crystal & system & functional & remark & r(B_attacked–O_leaving) [angstrom] & internuclear distance r between the attacked boron and the fluorine of the attacking molecule [angstrom] & distance d(F–H) between the molecule's F and the H being transferred [angstrom] & O···H distance (leaving atom to transferred atom) [angstrom] \\
\hline
Si$_{28}$B$_6$P$_4$O$_{75}$ glass (a borophosphosilicate with Si, B and P in the atomic proportions 14:3:2) & reaction B-O + HF → B-F + H-O of one molecule with one B-O bond, in the pre-reaction complex at a representative 1.36 Å B–O bond, attacked B coordinated by 3 O, leaving O by 1 B and 1 Si at 127° to the bond & r²SCAN+rVV10 & the glass is a bond-switching model & 1.36 & 4.42 & 0.96 & 5.54 \\
boron-doped amorphous silica (4 B per 15 Si, Si$_{30}$B$_8$O$_{72}$ supercell) & reaction B-O + HF → B-F + H-O of one molecule with one B-O bond, at one 1.38 Å bond picked for a low product, with the attacked B bonded to 3 O, and the leaving O to 2 B at an angle of 130° to the bond, with the molecule beside it, before it reacts & r²SCAN+rVV10 & the glass is a bond-switching model & 1.38 & 2.54 & 0.96 & 3.77 \\